Calculated properties

compound; case; theory; remark; permeation barrier (highest point on the lowest-barrier path through the glass, relative to the free gas) [eV]; percolation barrier for diffusion through the glass, measured from the deepest site [eV]
amorphous SiO2; one Xe atom, at one cell's bottleneck, in a ring of 9 Si and 9 O atoms, centred 2.59 Å from the nearest atom of the undisturbed glass, closest contact Xe to O 2.93 Å; r2SCAN on r2SCAN+rVV10 geometries; "not checked against measurements; a learned potential made the glass"; 1.06; 1.16